| Formula | Symmetry | System | Method | Remark | Result |
|---|---|---|---|---|---|
| AlN | - | H_i-Hf_Al, charge -1, C1 symmetry, local vibrational mode: the 3rd highest of 3 | DFT (r2SCAN) | - | harmonic vibrational frequency 1284 cm⁻¹; harmonic wavenumber with deuterium substituted for the hydrogen atom of the defect 945 cm⁻¹ |
| OH-terminated amorphous SiO2 (4.1 OH nm⁻²) | - | band of the bend of OH bonded to Hf and Si (the lower in wavenumber of 2 such; one mode per cell) at the reacting site before the step (O)2HfCl2* + H2O → (O)2HfCl(OH)* + HCl (earlier: HfCl4 binds at O-H and loses Cl as HCl, then the grafted group loses Cl as HCl to another O-H), computational cell 1.5 nm² in area | rev-vdW-DF2 | such values missed their lab check in r2SCAN+rVV10; one small patch, and a learned potential made the glass; less sure, as it couples to atoms that were held | harmonic frequency 496 cm⁻¹ |
| p(2×2)-O on Ru(0001) at a quarter monolayer in hcp hollows | - | band of the Pt-C stretch of CH3 bonded to Pt (one mode per cell) at the reacting site after the step Pt(MeCp)Me3 → Pt(MeCp)Me2* + Me*, computational cell 1.0 nm² in area | DFT (PBEsol) | such values missed their lab check in r2SCAN+rVV10; the product may have lower forms | harmonic frequency 527 cm⁻¹ |
| hexagonal La2O3 | P-3m1 | Al on La's site next to Zr on La's site, charge -1, C1 symmetry, local vibrational mode: the 3rd highest of 4 found about its light atoms, mostly of atoms other than the defect's Al | HSE06 at r2SCAN's lattice | its lab check passed, but had no case like this | harmonic vibrational frequency 664 cm⁻¹ |
| hydrogen-terminated silicon (100)-(2×1) with one hydrogen atom at each end of every dimer | - | band of the Mo-Cl stretch of Cl bonded to Mo (mixed with the skeletal bend at Mo bonded to Cl, two O and Si; one mode per cell) at the reacting site after the step Si-H* + MoO2Cl2 → Si-MoO2Cl* + HCl, computational cell 1.2 nm² in area | DFT (PBEsol) | another conformer than in r2SCAN+rVV10; the product may have lower forms | harmonic frequency 435 cm⁻¹ |
| hydroxylated m-HfO2(-111) surface (OH coverage: 2.3 nm⁻² terminal, 2.3 nm⁻² bridging) | - | band of the antisymmetric stretch of H bonded to Hf and Si (mixed with the symmetric stretch of H bonded to Hf and Si; the higher in wavenumber of 2 such; one mode per cell) at the reacting site after the step O-H* + SiH3(NSi2H6) → O-SiH3* + disilazane, computational cell 1.3 nm² in area | r2SCAN+rVV10 | such values missed their lab check in r2SCAN+rVV10; the product may have lower forms | harmonic frequency 1676 cm⁻¹; harmonic frequency with H replaced by D 1197 cm⁻¹ |
| C | Fd-3m | O_C-Al_C, charge -2, C1 symmetry, local vibrational mode: the only one, mainly a stretch of C-O | RPBE at r2SCAN's lattice | - | harmonic vibrational frequency 1514 cm⁻¹ |
| bixbyite In2O3 | Ia-3 | Si_In-Mg_In, charge 0, C1 symmetry, local vibrational mode: the 2nd highest of 6 found about its light atoms, mainly a stretch of O-Si | PBEsol at r2SCAN's lattice | its lab check passed, but had no case like this; the structure may be metastable in r2SCAN; further local modes may be missing | harmonic vibrational frequency 721 cm⁻¹ |
| pristine Mo(110) slab | - | band of the up-and-down vibration of H bonded to three Mo (mixed with the in-plane vibration of H bonded to three Mo; one mode per cell) at the reacting site before the step Et* + H* → C2H6 (earlier: C2H6 dissociates at a bond to H), computational cell 1.1 nm² in area | r2SCAN+rVV10 | such values missed their lab check in r2SCAN+rVV10 | harmonic frequency 1143 cm⁻¹; harmonic frequency with H replaced by D 809 cm⁻¹ |
| 4H-SiC | - | B_Si-B_C, 4H polytype, charge -1, Cs symmetry, local vibrational mode: the only one, mainly a stretch of C-B, in a phonon gap | DFT (r2SCAN) | its lab check passed, but had no case like this | harmonic vibrational frequency 718 cm⁻¹; harmonic frequency with ¹³C replacing one ¹²C atom 1.70 Å from the defect's B 703 cm⁻¹ |
| OH-terminated amorphous InGaZnO4 (6.9 OH nm⁻²) | - | band of the symmetric Zr-O stretch of OH bonded to In and Zr (one mode per cell) at the reacting site after the step O-ZrCl3* + H2O → O-ZrCl2(OH)* + HCl (earlier: ZrCl4 binds at O-H and loses Cl as HCl), computational cell 1.2 nm² in area | rev-vdW-DF2 | such values missed their lab check in r2SCAN+rVV10; one small patch, and a learned potential made the glass; other bonds also changed, which the equation doesn't show; the product may have lower forms; less sure, as it couples to atoms that were held | harmonic frequency 532 cm⁻¹ |
| pristine Ir(111) slab | - | band of the C-H stretch of CH bonded to two C and Ru (the higher in wavenumber of 2 such; 6 modes per cell) at the reacting site after the step Ru(EtCp)2 → C14H17Ru* + H* (Ru(EtCp)2 dissociates at a C-H bond of an ethyl's CH3), computational cell 1.0 nm² in area | rev-vdW-DF2 | such values missed their lab check in r2SCAN+rVV10; the product may have lower forms | intensity-weighted mean harmonic frequency 3136 cm⁻¹ |